Calculated properties

rev-vdW-DF2 on r²SCAN+rVV10 geometries run on OSG (SiCOH) with one methyl group per Si atom (modeled as Si22C22O33H66), reaction Si-CH3 + HCl → Si-Cl + CH4 of one molecule with one Si-CH3 bond, one representative site, d(Si–C) = 1.84 Å, attacked Si bound to 3 O + 1 C, leaving C to 3 H + 1 Si, ∠Si–C–X = 110°, 111°, 112° (remark: not checked against measurements; the glass is a bond-switching model) finished: pre-reactive complex energy relative to the separated reactants (free molecule and empty glass) = -0.41 eV
r²SCAN+rVV10//rev-vdW-DF2 run on the reaction RhH(CO)4(g) + 2 H2O2(g) → Rh(s) + 4 CO2(g) + 5/2 H2(g) (remark: this method missed its lab check, putting depositions too far uphill) finished: E_elec(products) − E_elec(reactants) = -7.79 eV, reaction free energy at 200 °C with each gas at 1 bar = -9.73 eV, reaction free energy at 300 °C with each gas at 1 bar = -10.06 eV, reaction free energy at 400 °C with each gas at 1 bar = -10.39 eV
transition-state theory on r²SCAN on r²SCAN+rVV10 geometries run on ordinary-density a-SiO2 constructed with a bond-switching algorithm, one CH4 molecule (remark: not checked against measurements; the glass is a bond-switching model; uncertain by an order of magnitude or more; a real film may be far more permeable) finished: log10 of the permeability coefficient in mol/(m·s·Pa) at infinite dilution and 25 °C, median over 5 simulation cells = -45.0, log10 of the permeability coefficient in mol/(m·s·Pa) at infinite dilution and 200 °C, median over 5 simulation cells = -34.0, log10 of the permeability coefficient in mol/(m·s·Pa) at infinite dilution and 400 °C, median over 5 simulation cells = -28.4, log10 of the permeability coefficient in mol/(m·s·Pa) at infinite dilution and 900 °C, median over 5 simulation cells = -22.7
ωB97M-V without VV10//ωB97X-D3(BJ) run on gaseous Bi(SiH3), name: (silyl)bismuth (remark: not checked against measurements) finished: mean static electronic polarizability ⟨α⟩ = 12.3 Å^3
CCSD(T)//ωB97X-D3(BJ) run on gas-phase dissociative ionization e⁻ + SiCl(OMe)2 → SiCl(OMe)⁺ + OCH3 + 2 e⁻ (remark: not checked against measurements) finished: thermodynamic threshold (T = 0 K) = 12.04 eV
r²SCAN run on low-density a-InGaZnO4 model with ρ = 5.53 g·cm⁻³, O atom (bonded to 3 In and 1 Ga; 3.52 Å from the defect) at interstitial H (charge -1; as H on metal; nearest metals Ga at 1.6 Å, Zn at 2.0 Å, Ga at 2.6 Å, Zn at 3.1 Å and In at 3.2 Å) (remark: such values missed their lab check; a learned potential made the glass; usually not the lowest form at this charge) finished: ¹⁷O quadrupolar coupling constant C_Q = 2.79 MHz, electric field gradient asymmetry parameter = 0.67
r²SCAN+rVV10 run on hydroxylated (0001) face of hexagonal-phase La2O3 in a rearranged configuration with OH, after exchanging 10.0 OH per square nanometer for fluorine, periodic surface cell, 1.20 nm² in area (remark: a rebuilt layer, which a real surface needn't reach) finished: initial-state mean Bader charge of the surface lanthanum atoms that go on to bond 3 added F = 2.15 e, final-state mean Bader charge of surface lanthanum bonded to 3 added F = 2.19 e, initial mean bond distance to back-bonded O neighbors, intact bonds, for surface La that takes up 3 added F = 2.455 Å, average backbond length to O after the modification for surface La bound to 3 of the added F (intact backbonds only) = 2.440 Å
HSE run on gallium nitride, Ni substituting for Ga (NiGa), charge 0, spin 3/2, about C3v symmetry, nucleus: Ga with 4 N at 1.95 Å, 5.18 Å from the atom with the most spin (remark: the isotropic part lacks core polarization) finished: ⁶⁹Ga principal hyperfine coupling constant (smallest in magnitude) = -1.55 MHz, ⁶⁹Ga principal hyperfine coupling constant (second largest in magnitude) = -1.66 MHz, ⁶⁹Ga A-tensor eigenvalue of largest magnitude = -1.66 MHz